Calculated properties

1. NaGaW2O8 in P-3m1: r²SCAN (remark: doubtful) hole effective mass (harmonic mean over directions) 2.736 mₑ
2. Mg₄SeSTe₂ in Aem2: optPBE-vdW hole effective mass (harmonic mean over directions) 0.747 mₑ, arithmetic mean of the Voigt and Reuss shear moduli 15.47 GPa, modulus of elasticity (Hill average) 41.31 GPa, ν_VRH 0.335, polycrystalline longitudinal sound velocity 4.358 km s⁻¹
3. Cd₃Zn₂Se₃Te₂ in Cm: GLLB-SC hole effective mass (harmonic mean over directions) 0.245 mₑ
4. Ag₃AuS₂ in R32: PBEsol hole effective mass (harmonic mean over directions) 0.822 mₑ, arithmetic mean of the Voigt and Reuss shear moduli 5.84 GPa, modulus of elasticity (Hill average) 16.93 GPa, elastic stiffness constant C11 81.60 GPa, elastic stiffness constant C12 64.12 GPa
5. K2CuC2O6 in Fdd2, at 9 GPa: HISS (remark: doubtful: the result may have an error that comes from the set-up or the analysis) hole effective mass (harmonic mean over directions) 3.867 mₑ
6. WAlO₄ in C2/m, biaxially strained by +2% in the (100) plane: GLLB-SC (remark: doubtful) hole effective mass (harmonic mean over directions) 7.182 mₑ
7. chlorine in Cmce: rev-vdW-DF2 hole effective mass (harmonic mean over directions) 3.667 mₑ
8. GeBr₃ in R-3, in the GeI₃ lattice: r²SCAN+D3(BJ) (remark: doubtful) hole effective mass (harmonic mean over directions) 2.296 mₑ
9. CuNCO in Cm, +2.4% strain applied along the [010] axis: HSE06 (remark: doubtful) hole effective mass (harmonic mean over directions) 3.480 mₑ
10. CaGeSe2O8 in R-3m, on the lattice of CaGeS2O8: EV93 hole effective mass (harmonic mean over directions) 1.764 mₑ
11. CsK2AsO4 in I-42m, -1% uniaxial strain along [110]: PBEsol (remark: doubtful) hole effective mass (harmonic mean over directions) 3.215 mₑ
12. thallium manganese fluoride in Pm-3m, +1% strain applied along the [001] axis: PBEsol (remark: doubtful) hole effective mass (harmonic mean over directions) 2.883 mₑ